crystal; system; theory; remark; segregation energy to an adatom-bearing site of the outermost atomic layer from the fifth (negative values favor segregation) [eV]; energy change on moving the solute from the fifth atomic layer to a threefold top-layer site (negative if favourable) [eV]; energy change on moving the solute from the fifth to the third atomic layer (negative if favourable) [eV]
clean GaN(000-1)-(2×2) with Ga adatoms; neutral S atom on N's site, surface supercell of 1.05 nm²; rev-vdW-DF2//r2SCAN+rVV10; "r2SCAN+rVV10 missed its lab check; the polar slab has an unscreened field; the reference has a trapped carrier, so it depends on that one's depth"; -1.59; -1.64; -1.08